DFT results

clean Si(001)-2x1 with its in-plane lattice constant changed by −3.0%, reaction Si2H6(g) → Si2H5* + H* (dissociative adsorption) at the two atoms of one dimer (bare Si and bare Si), A = 2.22 nm² per surface cell / HSE06-D3(BJ)//r2SCAN+rVV10 (remark: r2SCAN+rVV10 missed its lab check on barriers) / transition-state energy relative to the adsorbed state: 0.22 eV / transition state energy with respect to the isolated reactants: -0.62 eV / reverse barrier: 2.08 eV / overall barrier height, largest energy difference between any state and a later, higher one: 0.22 eV